Calculated properties

- TaSi2(0001)/Sb2Te2Se(0001) interface: r2SCAN+rVV10 shortest distance across 2.88 Å, interface dipole 0.10 eV
- R-3m Sb(0001) on P63/mmc AuSn(0001): r2SCAN+rVV10 shortest distance across 2.87 Å, contact potential -0.47 eV
- a-Ta2O5/4H-SiC stack: r2SCAN with hybrid band edges (remark: a learned potential made the glass) hole barrier 2.079 eV
- Fe(110) on Zr-ended CaZrO3(010) (orthorhombic perovskite structure): r2SCAN+rVV10 (remark: this method failed a lab check: a work of adhesion's change between two substrates) work of separation 1.76 J/m², work of adhesion (at most twice the metal's surface energy) 1.76 J/m², contact angle 112 degrees
- Hf(0001)/NaCl(110): r2SCAN+rVV10 (remark: this method failed a lab check: a work of adhesion's change between two substrates) work of separation 0.74 J/m², work of adhesion (at most twice the metal's surface energy) 0.74 J/m², contact angle 131 degrees
- TiAl3 contact to Si(110): r2SCAN with HSE06 band edges (remark: this method failed its lab check) electron barrier 0.34 eV, hole barrier 0.78 eV
- YB12 on ZnO(0001): r2SCAN with HSE06 band edges (remark: this method failed its lab check) electron barrier 0.56 eV, hole barrier 1.94 eV
- Al0.875Ga0.125N/In0.0625Ga0.9375N on GaN(0001): HSE06+SOC (remark: this method failed a lab check: barrier for holes) hole barrier from the first layer into the second -0.547 eV
- ZrSi2 contact to Si(100): r2SCAN with HSE06 band edges (remark: this method failed its lab check) electron barrier 0.33 eV, hole barrier 0.79 eV; vs experimental value: ZrSi2 on Si: Schottky barrier for electrons 0.55 eV (n-type, doping below 1e17 cm-3), Schottky barrier for holes 0.55 eV (p-type Si)
- film of CuInTe2(110) on cubic CdSe(110): r2SCAN+rVV10 (remark: this method missed its lab check) conduction offset (film less substrate) 0.59 eV
- film of GaSb(100) on ZnSnAs2(100), lattice match 3: HSE (remark: not checked against measurements) valence offset (film less substrate) 0.36 eV, conduction offset (film less substrate) 0.35 eV
- HgCdO2(100)/BeS(110) interface: r2SCAN+rVV10 work of separation 0.96 J/m², shortest distance across 1.59 Å, interface dipole -0.87 eV